r2SCAN+rVV10 run on Br5KPu in No. 15 finished: hole effective mass along [101] = 3.8 m₀, m_h* along b = 9.3 m₀, hole eff. mass (4° from [10−1]) = 46 m₀
r2SCAN meta-GGA run on IrLiMgO4 in No. 74 finished: m_h* along b = 0.62 m₀, effective mass of holes in the a direction = 3.3 m₀
r2SCAN+rVV10 run on KMnSe3Y in No. 63 finished: m_h* along b = 1.1 m₀, c-axis hole effective mass = 3.8 m₀, effective mass of holes in the a direction = 6.6 m₀
r2SCAN meta-GGA run on Cs2F5Sb in No. 63 finished: c-axis hole effective mass = 8.3 m₀, m_h* along b = 23 m₀, effective mass of holes in the a direction = 35 m₀
r2SCAN meta-GGA run on HLuO2 in No. 11 finished: effective mass of holes in the a direction = 0.93 m₀, m_h* along b = 1.5 m₀
r2SCAN meta-GGA run on O4SnTi in No. 65 finished: effective mass of holes in the a direction = 1.5 m₀, m_h* along b = 1.6 m₀, c-axis hole effective mass = 2.1 m₀
r2SCAN meta-GGA run on DyILi2O6 in No. 148 finished: effective hole mass parallel to the ab plane = 6.1 m₀, c-axis hole effective mass = 3.3 m₀
r2SCAN+rVV10 run on C20H18Br2O4 in No. 2 finished: hole mass m_h at 2° off the b-axis = 1.7 m₀, hole effective mass m_h* at 13° from [100] = 5.1 m₀, effective hole mass along a direction tilted 11° from the normal to the a–b plane = 24 m₀
r2SCAN+rVV10 run on Cs5InP4Se12 in No. 84 finished: effective hole mass parallel to the ab plane = 6.6 m₀, c-axis hole effective mass = 0.71 m₀
r2SCAN+rVV10 run on At2Sn in No. 186 finished: effective hole mass parallel to the ab plane = 0.88 m₀, c-axis hole effective mass = 0.32 m₀
r2SCAN+rVV10 run on C24H26Br2Si2 in No. 2 finished: hole effective mass m_h* at 10° from [100] = 1.9 m₀, hole mass m_h at 5° off the b-axis = 11 m₀, hole effective mass perpendicular to the ab plane = 39 m₀
r2SCAN meta-GGA run on Cr2PdS6Tl2 in No. 12 finished: effective hole mass along a direction tilted 3° from the c axis = 0.36 m₀, m_h* along b = 2.0 m₀, m* of holes at 3° from the normal to (100) = 2.2 m₀